Calculated properties

Within r²SCAN+D4, monoclinic BaHBrCl [Pm] (ε_biax = -0.5% in the (001) plane) is found to have a wavenumber of the lowest-lying optical phonon at the Brillouin zone centre (negative if imaginary) of 47.72 1/cm, an average electronic part of the relative permittivity of 3.019 and a n_avg (long-wavelength limit, mean over directions) of 1.738. Within r²SCAN, Sr2SeS2 [C2/m] is found to have a wavenumber of the lowest-lying optical phonon at the Brillouin zone centre (negative if imaginary) of 33.50 1/cm, an average electronic part of the relative permittivity of 5.704 and a n_avg (long-wavelength limit, mean over directions) of 2.388. Within PET-OMat-S (machine-learned potential), cubic Y6AlGaN2 [Fm-3m] (strained +4.5% in shear between [110] and [001]) is found to have a wavenumber of the lowest-lying optical phonon at the Brillouin zone centre (negative if imaginary) of 44.34 1/cm. Pd4Au3Al [I4/mmm] was studied in HSE, where its mean density of states in a window of roughly ±0.2 eV centred on EF equals 0.151 states/eV per atom.